Simulation summary

We ran revPBE on α′-Ag3In (space group Pm-3m) and found that its avg. Fermi velocity vF is 11.69 10⁵ m/s.
We ran vdW-DF-cx on tetragonal InSb (space group P4/nmm) (lattice fixed to that of InBi) and found that its avg. Fermi velocity vF is 5.852 10⁵ m/s.
We ran PBEsol on B2 IrAl (space group Pm-3m) and found that its avg. Fermi velocity vF is 4.584 10⁵ m/s.
We ran LDA on orthorhombic Co₃Cu (space group Cmmm) (remark: doubtful) and found that its avg. Fermi velocity vF is 2.618 10⁵ m/s.
When orthorhombic ZnIn (space group Pmma) (lattice fixed to that of MgZn) is calculated with vdW-DF-cx (remark: doubtful), the avg. Fermi velocity vF is 13.31 10⁵ m/s.
When trigonal HgSiBi₂ (space group P3m1) (at 3 GPa) is calculated with r2SCAN (remark: doubtful), the avg. Fermi velocity vF is 4.979 10⁵ m/s.
When orthorhombic Ru₃Co (space group Pmm2) is calculated with LAK (remark: doubtful), the avg. Fermi velocity vF is 3.594 10⁵ m/s.
We ran LDA+SOC on cubic TiTaRu₂ (space group Fm3̄m) (at 3 GPa) and found that its avg. Fermi velocity vF is 3.283 10⁵ m/s.